DFT results

vdW-DF-cx run on orthorhombic ZrHf4C2N3 in Imm2, -1% biaxial strain in the (001) plane finished: computed energy band gap = 0.00 eV
DFT (PBE) run on hexagonal MoZrN2 in P-6m2, +1% biaxial strain in the (0001) plane finished: volume = 11.5 Å³ per atom
SevenNet-0 (machine-learned potential) run on monoclinic Al6Cu4IrRu in P2/m finished: formation energy = -0.36 eV/atom
PBE+D3 run on trigonal SnNCl in P3m1, -3% uniaxial strain along [1-100], other dimensions held finished: ΔE vs. the undeformed cell = 9.331 meV/atom, uniaxial tensile stress (negative in compression) = -5.680 GPa
r²SCAN+D3(BJ) run on TaNb2VO10 in Pm, +1.5% uniaxial strain along [100] finished: volume = 11.9 Å³ per atom
MACE-MPA-0 (machine-learned potential) run on trigonal ZnMgSe2 in P3m1, +1% uniaxial strain along [1-100], other dimensions held finished: ΔE vs. the undeformed cell = 0.624 meV/atom, uniaxial tensile stress (negative in compression) = 0.778 GPa
MACE-MPA-0+D3(BJ) (machine-learned potential) run on tetragonal lithium indate in I41/amd, +1.5% biaxial strain in the (001) plane finished: ΔE vs. the undeformed cell = 3.532 meV/atom, mean in-plane stress σ∥ (positive = tensile) = 3.334 GPa
r2SCAN meta-GGA run on rhombohedral Mn6LuNaO8 in R3 finished: magnetic moment per atom = 0.00 Bohr magnetons per atom
r²SCAN+D3(BJ) run on orthorhombic AuSbF4 in Cmmm finished: formation energy = -1.56 eV/atom
DFT (PBEsol) run on tetragonal PbZnPdRu in P4mm, +0.8% biaxial strain in the (001) plane finished: lowest zone-center optical phonon frequency (negative if imaginary) = 84.67 cm⁻¹
r2SCAN meta-GGA run on Li2Mg4CoAu in R-3m, -2.4% uniaxial strain along [0001] finished: DOS near EF (about ±0.2 eV) = 0.501 states/eV per atom
DFT (PBE) run on monoclinic MgGeSi2O7 in C2 finished: formation energy = -2.41 eV/atom